DFT results

WO₂(SeO₃) in P2₁/m, no. 11
functional: HSE06
theoretical bandgap: 3.29 eV

Cu₂In₂TeS₃ in C2, no. 5
functional: HSE06
theoretical bandgap: 1.16 eV

CuMgN in P6₃/mmc, no. 194
functional: HSE06
theoretical bandgap: 1.01 eV

Li₄Ga₂Al in R3̄m, no. 166
functional: r2SCAN
theoretical bandgap: 0.00 eV

Ag₄AsSe₄Cl in I4̄, no. 82
functional: r2SCAN
theoretical bandgap: 0.43 eV

tetragonal PbTiO₃
functional: HSE06
theoretical bandgap: 3.21 eV

Ba8In8O19 in Cm
functional: HSE06
theoretical bandgap: 2.51 eV

Cu₂CoAlO₄ in P3̄m1, no. 164
functional: HSE06
theoretical bandgap: 2.71 eV

TeSe₂ in P3̄m1, no. 164
functional: HSE06
remark: without spin-orbit coupling
theoretical bandgap: 0.00 eV

FeNiB2 in Amm2
functional: r2SCAN
theoretical bandgap: 0.00 eV

InGeSe in R3̄m, no. 166
functional: TASK
theoretical bandgap: 0.99 eV

HgZn3Sb8 in P21
functional: r2SCAN
theoretical bandgap: 0.65 eV